Computed values

amorphous InGaZnO$_4$ quenched at 3 K/ps, O atom (bonded to 3 In and 1 Zn; 3.54 Å from the defect) at an O vacancy holding one H (charge -1; as H on metal; the missing O was bonded to 2 In and 1 Ga; nearest metals Ga at 1.7 Å, In at 1.8 Å, In at 2.2 Å, Ga at 3.3 Å and Zn at 3.5 Å) / LAK on r2SCAN geometries (remark: such values missed their lab check; a learned potential made the glass; it may ionize in a larger cell; metals trap two of the electrons, and in HSE06 such forms are almost never as stable as charge +1) / quadrupole coupling C_Q of ¹⁷O -2.51 MHz